DFT results

formula, system, functional, enthalpy of mixing from the two-dimensional end members SnPtTeSSe2 and SnZrTeSSe2 of the same structure type [meV/atom]
Sn2ZrPtTe2S2Se4, 2D form, r2SCAN, 23.65